Computed values

According to DFT (PBEsol), monoclinic P21/c Hf0.5Zr0.5O2 with 6.25% cation-site La doping and 1.56% of O sites vacant for charge compensation (stress-free, one quasi-random Hf15Zr15La2O63 cell) has a mean static k value at fixed strain of 20.2, an ε_min^S (static, smallest principal value) of 16.8, a middle eigenvalue of the static dielectric tensor at fixed strain of 21.1 and a largest eigenvalue of the static dielectric tensor at fixed strain of 22.6.